First-principles data

Formula & Symmetry & Method & Remark & Energy of mixing from CaSn2S3 and CaSn2Se3 in the I4/mmm structure [meV/atom] \\
\hline
orthorhombic CaSn$_2$Se$_2$S & No. 38 & mBEEF & doubtful: the cell and its end members may not have kept one structure & 3.432 \\